## gaseous Ta(NtBu)(NH2)2, name: diamido(tert-butylimido)tantalum
binary-encounter-Bethe (BEB) theory on G0W0 levels//ωB97X-D3(BJ) results
remark: not checked against measurements
total ionisation cross section σ_ion for 50 eV electrons: 25.2 Å²
total ionisation cross section σ_ion for 70 eV electrons: 26.3 Å²
total ionisation cross section σ_ion for 100 eV electrons: 25.4 Å²
total ionisation cross section σ_ion for 200 eV electrons: 19.9 Å²
total ionisation cross section σ_ion for 500 eV electrons: 11.6 Å²
total ionisation cross section σ_ion for 1000 eV electrons: 7.02 Å²